- NiZnPb$_2$O$_6$ in R3: r2SCAN+U first-step weight loss due to O$_2$ release 1.7 %